Simulation summary

rhombohedral lithium calcium magnesium nitride (LiCaMg3N3) (R3m) by r2SCAN+rVV10 -> net moment 0.0 μB/atom
orthorhombic intermetallic NbGa2 (Pnma), interstitial oxygen atom (O_i) by r2SCAN -> change of the cell's net moment with one O atom added 0.00 μB
tetragonal CsBa2Ta2O6(BO3) (P-42_1m) by r2SCAN -> net moment 0.0 μB/atom
FER-type zeolite SiO2 (Immm) by r2SCAN -> density 1.77 g/cm³, energy above competing phases 19 meV/atom, cohesive energy 6.45 eV/atom; vs experimental value: SiO2 (amorphous, fused quartz glass): density = 2.2 g/cm³ (293 K); SiO2 (phase not stated): cohesive energy = 1857 kJ/mol (atomisation enthalpy)
fcc Fe (Fm-3m) by r2SCAN -> density 7.64 g/cm³, energy above competing phases 102 meV/atom, cohesive energy 4.56 eV/atom, states at Fermi level 0.76 per eV per atom; vs experimental value: density = 7.65 g/cm³ (γ, fcc, high-temperature phase), cohesive energy = 95.2 kcal/mol (γ, standard sublimation enthalpy)
monoclinic La8Sn3BiON2F (P2_1) by r2SCAN -> net moment 0.0 μB/atom
tetragonal SrLa2AlO4N (I4/mcm) by HSE06 -> calculated least direct gap 2.56 eV, calculated band gap with spin-orbit coupling 2.49 eV, density 5.88 g/cm³, energy above competing phases 155 meV/atom
hexagonal tungsten molybdenum nitride (WMo3N6) (P6_3/mcm) by r2SCAN -> shear modulus 199 GPa, Young's modulus 479 GPa